According to r2SCAN, Al3 As6 B1 Ga2 [No. 8] (under biaxial strain of -1.2% in the (010) plane) (remark: doubtful) has a hole conductivity effective mass (directional harmonic mean) of 0.224 mₑ.
According to r2SCAN+D3(BJ)-ATM, C2Cl16Si6 [P-1] (remark: doubtful) has a hole conductivity effective mass (directional harmonic mean) of 5.564 mₑ.
According to LDA, Li9BiSb2 [Immm] (-1.5% biaxial strain in the (001) plane) has a hole conductivity effective mass (directional harmonic mean) of 0.255 mₑ.
According to WC, Cu2 Ga1 S4 V1 [No. 82] (remark: doubtful) has a hole conductivity effective mass (directional harmonic mean) of 1.140 mₑ.